First-principles data

Compound & System & Functional & Shortest H···H distance between the molecule and an inhibitor [Å] & z-position of the precursor Ru relative to the top heavy atom of the undisturbed layer [Å] & net Bader charge of the adsorbed molecule [e] \\
\hline
bare Ru(0001) & bis(ethylcyclopentadienyl)ruthenium adsorbed on a full inhibitor layer of 1-hexyne (bound by BuCCH → C6H9* + ½ H2; 6.3 per nm²), less one molecule per cell,, 1.57 nm² cell & r2SCAN+rVV10 & 2.35 & 3.5 & 0.01 \\